First-principles data

1. ordered SnS1.5Se0.5 in P3m1, No. 156, +0.5% biaxial strain in the (0001) plane: PBE0@PBE calculated minimum vertical band gap 2.477 eV
2. B-Nb2O5 in C2/c, No. 15, +1.6% uniaxial strain along [010]: LDA calculated minimum vertical band gap 2.698 eV [expt.: unstrained Nb2O5 (orthorhombic, Pbam): band gap = 3.5 eV]
3. SnCdSeTe in R3m, No. 160: optB88-vdW DOS near EF (about ±0.2 eV) 0.138 states/eV per atom
4. Ta5TiC3Si3 in Cm, No. 8: PBE (remark: doubtful: it includes the strain energy of another functional's geometry) ΔEf -0.43 eV atom⁻¹
5. SnTe in P63/mmc: rev-vdW-DF2 ΔEf -0.12 eV atom⁻¹ [expt.: SnTe (Fm-3m): formation enthalpy = -60.67 kJ/mol]
6. ordered NiGe0.25Si0.75 in Pm, No. 6, +1.5% uniaxial strain along [100]: GFN1-xTB (tight binding) (remark: doubtful: it relaxed to a cell whose proportions differ from the given one's by over 8%) average volume per atom 13.9 Å³ per atom
7. InI in Cmcm, No. 63, +0.8% uniaxial strain along [010]: r2SCAN harmonic mean of the directional hole effective masses 0.277 m₀, E(ε) − E(0) 0.159 meV per atom, uniaxial tensile stress (negative in compression) 0.189 GPa
8. ordered Cd0.25Zn0.75O in Pm, No. 6, -3% biaxial strain in the (001) plane: PBE E(ε) − E(0) 11.30 meV per atom, mean in-plane normal stress in the tension-positive convention -4.337 GPa
9. Pb2HfZrO6 in I4mm, No. 107, +1% biaxial strain in the (110) plane: r2SCAN me* 0.33 m₀
10. Pb2MgF6 in P-3m1, No. 164: HSE06@PBE calculated minimum vertical band gap 6.150 eV
11. pre-perovskite PbTiO3 in I4/m, No. 87: MS2 harmonic mean of the directional hole effective masses 1.180 m₀
12. Ru3MnO8 in C2/m, No. 12, +3% biaxial strain in the (001) plane: PBE average volume per atom 10.5 Å³ per atom
13. Al2Au in I4/mcm, +0.75% biaxial strain in the (110) plane: EAM (force field) E(ε) − E(0) 0.272 meV per atom, mean in-plane normal stress in the tension-positive convention 0.297 GPa
14. HfZrC2 in R3m: PBE average volume per atom 16.3 Å³ per atom
15. wurtzite AlSb, -1% biaxial strain in the (11-20) plane: HSE06@PBE calculated bandgap 1.46 eV [expt.: unstrained AlSb (phase not stated): band gap = 1.6 eV (indirect, approximate absorption edge, optical absorption)]
16. Ge2SnMgO4 in P4mm, No. 99, at 6 GPa: LDA average volume per atom 12.8 Å³ per atom